Calculated properties

We ran r²SCAN on NbPt2Cu (Pmmn) and found that its calculated band gap with spin-orbit coupling is 0.00 eV. We ran r²SCAN on Eu5Pb3 (I4/mcm) and found that its energy of formation is -0.69 eV per atom. When Sr2RhZn2 (C2/m) is calculated with r²SCAN, the electrons per atom (filled shells, Rh 4d) is 9.0, the band centre from the Fermi level (filled shells, Rh 4d) is -1.89 eV, the electrons per atom (filled shells, Zn 3d) is 10 and the band centre from the Fermi level (filled shells, Zn 3d) is -7.23 eV. When WPt12Zn3 (P4/mmm) is calculated with r²SCAN, the interband ε2 (3 eV) is 19 and the interband ε2 (5 eV) is 6.0. When Sc4PtSnO (Cmcm) is calculated with r²SCAN, the mean interband ε2 from 800 to 2500 nm is 26. We ran r2SCAN+rVV10 on TlHfS2Cl (P21/m) and found that its energy of formation is -1.56 eV per atom. When Rb2GaAlSe4 (Fddd) is calculated with r2SCAN+rVV10, the distance to the next valence band is 0.00 eV. We ran r²SCAN on MgNb2Co3Bi3 (Cc) and found that its field gradient Vzz (Mg) is -0.35 ×10²¹ V/m², its field gradient's asymmetry (Mg) is 0.19, its quadrupole coupling size (Mg) is 1.67 MHz and its highest NQR line (Mg) is 0.496 MHz.